Simulation summary

AuCu2Zn in No. 25
functional: rVV10
N(E) within ~0.2 eV of EF: 0.279 states/eV per atom
Fermi velocity averaged over the Fermi surface: 10.04 10⁵ m/s

TiNb2Si2 in No. 127
functional: r2SCAN-L
N(E) within ~0.4 eV of EF: 0.368 states/eV per atom

ScRhPtZn in No. 216, neutral Rh(Pt), 32-atom cell, from the pure elements
functional: SCAN+rVV10
remark: doubtful: it includes the strain energy of another functional's geometry
E_form: 0.38 eV

tetragonal scheelite BiVO4 in I41/a, Cd substituting for Bi, 1 in 4
functional: r2SCAN-L
calculated largest energy gap near the Fermi level: 2.216 eV
calculated occupied-unoccupied gap: 0.000 eV

(110)-oriented VSnS4 surface in No. 74, 4.9 Å film
functional: HSE06 hybrid DFT
magnetic moment: 0.17 μB per atom

In3GaTeSe3 in No. 8, Br(Te) (next to 3 In), 1 in 6
functional: r2SCAN+D3(BJ)
unit-cell edge length a: 6.967 Å
cell parameter along the b axis: 4.022 Å
unit cell dimension c: 33.90 Å
mean distance between the dopant and its 3 nearest neighbours: 2.815 Å
ΔV_atom/V_atom: -0.574 %

(10-10)-oriented BaPdIn surface in No. 189, 20.1 Å film
functional: r2SCAN+D3(BJ)
remark: doubtful: it includes the strain energy of another functional's geometry
surface energy σ: 0.78 J/m2

(11-20)-oriented KOsF6 surface in No. 148, 11.3 Å film
functional: optPBE-vdW
E_vac − E_VBM: 7.45 eV

Rb3Cd2Cl7 in I4/mmm, (001) surface, 13.1 Å film
functional: HISS+SOC
calculated min. direct gap: 5.153 eV

Mg10LaPd2 in No. 2, neutral H(i), 26-atom cell, from the pure elements
functional: PET-OMAD-S (machine-learned potential)
E_form: -0.44 eV

BaZn2AlSn in No. 107
functional: rev-vdW-DF2
remark: doubtful: it includes the strain energy of another functional's geometry
ΔHf: -0.37 eV per atom

Mg3Y3CuSi2 in No. 189
functional: DFT (PBEsol)
elastic stiffness constant C33: 113.7 GPa
elastic stiffness constant C44: 76.05 GPa
polycrystalline Poisson's ratio ν (Hill average): 0.210
polycrystalline longitudinal sound velocity: 5.966 km/s
isotropic aggregate VS: 3.614 km/s
θD from elastic constants: 433.5 K

Cs2PbSbH in P21/m
functional: HISS
calculated electronic band gap: 0.86 eV

(11-20)-oriented Mg4Pt2GaSi surface in No. 187, 8.6 Å film
functional: MACE-MPA-0 (machine-learned potential)
surface energy σ: 0.95 J/m2

IrCu2Al9 in No. 123
functional: r2SCAN meta-GGA
unit-cell edge length a: 3.872 Å
unit cell dimension c: 11.64 Å

NbIr in P4/mmm, Sc substituting for Nb, 1 in 16
functional: MACE-MPA-0 (machine-learned potential)
substitutional energy: -0.27 eV

Ag2SiSe3 in P21/c, Cl substituting for Se (4-fold site), 1 in 12
functional: r2SCAN meta-GGA
mean nearest-neighbor distance dNN of the dopant site: 2.089 Å
ΔV_atom/V_atom: 1.073 %

scheelite-type LuVO4 in I41/a, Au substituting for V, 12.5% Au
functional: AM05
remark: doubtful: the cell's symmetry or starting geometry may have kept it from a lower structure
total spin magnetic moment of the cell: 2 μ_B
largest atomic spin magnetic moment: 0.492 μ_B

KNbO3 in No. 148
functional: DFT (PBEsol)
isotropic shear modulus μ (Hill approximation): 34.23 GPa
aggregate Young's modulus Y (VRH): 89.54 GPa
elastic stiffness constant C11: 184.7 GPa
elastic stiffness constant C12: 95.13 GPa
elastic stiffness constant C13: 33.69 GPa
elastic stiffness constant C33: 85.58 GPa

Hf2Ni2Zn3 in C2/m, (001) surface, 11.6 Å film
functional: HISS+SOC
remark: doubtful: it includes the strain energy of another functional's geometry
surface energy σ: 1.68 J/m2

ScI3, Ti(Sc) in a sheet, 1 in 8
functional: DFT (PBEsol)
total spin magnetic moment of the cell: 1 μ_B
largest atomic spin magnetic moment: 0.880 μ_B

α-Ta2C, Na(Ta), 1 in 18
functional: r2SCAN+SOC
N(E) within ~0.4 eV of EF: 0.302 states/eV per atom

(110)-oriented MgAuIn surface in No. 216, 6.8 Å film
functional: DFT (PBEsol)
E_vac − EF: 4.13 eV

BaRh2Zn in No. 160
functional: DFT (PBEsol)
calculated electronic band gap: 0.00 eV